Calculated properties

1. Sr2GaAsSe5 in Cmc21, orthorhombic, (010)-oriented surface, a half-occupied layer of Se termination above Se: r2SCAN+rVV10 surface formation energy 0.66 J/m²
2. CdC6O4Cl2·3H2O in C2/c, monoclinic, (011)-oriented surface, O (out of OH) termination above H (out of OH) and Cl: r2SCAN+rVV10 surface formation energy 0.46 J/m²
3. Y2Mg3Ag2 in C2/m, monoclinic, (31-1)-oriented surface, Ag termination above Y: DFT-r2SCAN surface formation energy 1.00 J/m²
4. Ca3Pd7Si4 in C2/m, monoclinic, (010)-oriented surface, Ca3Pd7Si4 termination above Ca3Pd7Si4: DFT-r2SCAN surface formation energy 1.26 J/m²
5. Cr2Al in I4/mmm, tetragonal, (110)-oriented surface, Cr2Al termination above Cr2Al: DFT-r2SCAN surface formation energy 2.02 J/m²
6. Lu2ZnO4 in C2/m, monoclinic, (311)-oriented surface, ZnO (out of ZnO4) termination above 3 O (out of ZnO4) and 2 Lu: DFT-r2SCAN surface formation energy 1.17 J/m²
7. Ba4Si3Br2 in P21/c, monoclinic, (100)-oriented surface, Br termination above Br and Ba: r2SCAN+rVV10 surface formation energy 0.34 J/m²
8. AuCu3-type YbSn3, (100)-oriented surface, a half-occupied layer of Sn termination above YbSn: DFT-r2SCAN surface formation energy 0.69 J/m²